hydroxylated α-cristobalite SiO<sub>2</sub>(101) (single silanols, 4.9 OH/nm²), band of the C-C stretch of CH3 bonded to C (mixed with the antisymmetric N-C stretch of CH2 bonded to C and N; rock of CH3 bonded to C; one mode per cell) at the reacting site after the step O-SiMe3* + SiH2(NEt2)2 → O-SiH2(NEt2)* + SiMe3(NEt2) (earlier: SiMe3(NMe2) binds at O-H and loses NMe2 as HNMe2), 1.6 nm² surface cell by r2SCAN+rVV10 (remark: such values missed their lab check in r2SCAN+rVV10; the product may have lower forms) -> harmonic wavenumber 1075 cm-1